DFT results

According to r2SCAN with half a core hole, an O atom (neighbours Ga at 1.90 Å (which has 4 O), Ga at 1.91 Å (5 O), In at 2.18 Å (5 O)) in amorphous oxide with a metal composition of In:Ga:Zn = 1:4:1 (defect-free, quenched sample 5, 1 eV broadening, energy scale calibrated to ZnO's measured peak) (remark: such values missed their lab check; a learned potential made the glass) has an O K-edge absorption onset at a cross section of 0.25 Mb of 532.05 eV, a normalized first moment of the O K-edge XAS spectrum over 528–548 eV of 538.83 eV, an O K-edge XAS peak position (1st of 2 peaks) of 534.8 eV and an O K-edge NEXAFS peak energy (2nd peak out of 2) of 540.5 eV. According to r²SCAN, an In atom (bonded to 4 O; 2.81 Å from the defect) at interstitial H (charge +1; as a hydroxyl; nearest metals Zn at 2.3 Å, Zn at 2.4 Å, In at 2.6 Å, In at 2.8 Å and In at 2.9 Å) in amorphous indium zinc oxide with an atomic In:Zn ratio of 1:3 (remark: not checked against measurements; a learned potential made the glass; without the cell's charged background, about 0.2 eV higher per unit of positive charge; with the core hole its sign may differ) has a ΔE<sub>B</sub>(In 1s, initial state) with respect to the pristine-film In average of 0.48 eV and an initial-state chemical shift of the In 1s XPS binding energy from the same atom's defect-free value of 0.23 eV. According to r2SCAN with half a core hole, an O atom (neighbours Zn at 1.86 Å (which has 4 O), Zn at 1.88 Å (4 O), Zn at 1.91 Å (4 O)) in amorphous Ga-Zn oxide (Ga:Zn = 1:2) (defect-free, quenched sample 6, 1 eV broadening, energy scale calibrated to ZnO's measured peak) (remark: not checked against measurements; a learned potential made the glass) has a cross section at the 1st of 2 maxima in the O K-edge NEXAFS spectrum of 1.12 Mb and an O K-edge absorption cross section at the 2nd of 2 peaks of 0.97 Mb. According to harmonic transition-state theory on optB88-vdW//rev-vdW-DF2, hydrogen transfer to the surface (Si<sub>2</sub>H<sub>6</sub>* → SiH<sub>3</sub>SiH<sub>2</sub>* + H*) on tetragonal WSi<sub>2</sub>(112) with Si termination and an initial Si adatom density of 9.6 nm⁻² (1.24 nm² cell) (remark: the same calculation in rev-vdW-DF2 missed its lab check on clean surfaces' barriers; the surface itself rearranges) has a 200 °C forward rate constant, log10(k/s⁻¹) of 6.7, a 300 °C forward rate constant, log10(k/s⁻¹) of 7.5, a 400 °C forward rate constant, log10(k/s⁻¹) of 8.1, a log10 of the backward rate constant in site⁻¹ s⁻¹ at 300 °C and unit coverages of 2.9 and a log10 of the reactive uptake coefficient per gas-surface collision at T = 300 °C of -1.8. At the HSE level, C on the La site in A-lanthanum(III) oxide (net spin 0 μB at charge -1 and 1 μB at charge -2, in a metastable form at charge -1) (remark: it has rearranged away from the named sites; one charge is never the lowest (negative U); the same atoms are lower as another defect; such energies were too low in their lab check) shows a vertical defect-to-conduction-band transition energy, initial charge -2 of 2.20 eV. At the rev-vdW-DF2//r2SCAN+rVV10 level, the etch step (*Ge)2(*GeI)GeI + H2O(g) + H2O(g) → (*Ge)2(*GeI)Ge(OH) + HI(g) + H2O(g) (H2O replacing I, with a second H2O as the proton's relay) on I-terminated Ge(100)-(2×1), one I per dimer atom (1.28 nm² cell) (remark: not checked against measurements) shows a co-adsorption energy of both molecules before reaction (negative if bound) of -0.44 eV, an overall reaction energy, separated reactants to separated products of 0.68 eV, a reaction energy with products still adsorbed, relative to the separated reactants of 0.15 eV and an energy to desorb both gaseous products of 0.53 eV. According to r2SCAN on HSE06 geometries, a defect pair of Ca on the Ga site and Fe on the Ga site in monoclinic gallia (charge +1, spin 3/2, on the Ga site with 6 O at a mean 2.00 Å and the Ga site with 6 O at a mean 2.00 Å, about C1 symmetry, nucleus: O with 1 Fe at 1.87 Å and 2 Ga at 1.89 to 1.93 Å, 1.87 Å from the atom with the most spin) (remark: the ground state is unsure) has an oxygen-17 quadrupole coupling constant (QCC) of 6.79 MHz and a site spin magnetisation (Voronoi-cell integration) of 0.071 electrons. At the r2SCAN+rVV10 level, the reaction O-H* + O-ZnEt* → (O)2Zn* + C2H6 (later ligand exchange; following O-H* + ZnEt2 → O-ZnEt* + C2H6; the grafted Zn is bonded to one O and one OH of the surface) on hydroxylated rutile SnO<sub>2</sub>(110) with 4.7 terminal OH and 4.7 bridging OH per nm² (1.29 nm² cell) (remark: not checked against measurements; sensitive to the slab's thickness) shows a reaction energy to the separated products of 0.48 eV, a pre-desorption reaction energy (to adsorbed products) of -0.03 eV and a desorption energy E<sub>des</sub> (gaseous product) of 0.51 eV. At the harmonic transition-state theory on r2SCAN+rVV10//rev-vdW-DF2 level, the reaction Al(CH3)2Cl* → Al(CH3)2* + Cl* on Al/Ni-terminated NiAl(110) precovered with 3.2 CH2CHCH2 per nm² (0.94 nm² cell) (remark: the same calculation in rev-vdW-DF2 missed its lab check on clean surfaces' barriers; the saddle has no imaginary mode on a rigid slab; may be too fast, as any rise to the separated fragments isn't counted) shows a 200 °C forward rate constant, log10(k/s⁻¹) of 6.9, a 300 °C forward rate constant, log10(k/s⁻¹) of 7.9, a 400 °C forward rate constant, log10(k/s⁻¹) of 8.6 and a log10 of the reactive uptake coefficient at 300 °C, excluding site blocking by the layer of -0.1. At the HSE level, interstitial O near the interface of amorphous HfO2 on amorphous In3GaZn2O8 (1.4 Å into the amorphous HfO2 from interface 2, bonded to 2 Hf + 1 O at charge 0, bonded to 2 Hf + 1 Zn at charge -2) (remark: one site in one model; the defect moves or rebonds away from this site; not converged with the cell's size; this method missed its lab check) shows an effective correlation energy U (negative for negative-U behavior), charge state -1 of -1.65 eV. At the RPBE on r2SCAN geometries level, Ga migration by the vacancy mechanism in NbAl3 [I4/mmm] (on Al's site, paired with a vacancy of Al) (remark: the same calculation in r2SCAN missed its lab check) shows an activation energy of diffusion at a fixed vacancy concentration of 0.95 eV. According to PBEsol (partly with r2SCAN force constants) + T-matrix, C on the Al site in AlAs (aluminium arsenide) (charge +1) (remark: not checked against measurements; the defect's scattering is probably a little low; a charged defect's resonance can depend on the cell's size) has a lowest resonance frequency of phonon scattering from scattering phase shifts, sharp and broad resonances alike of 4.2 THz.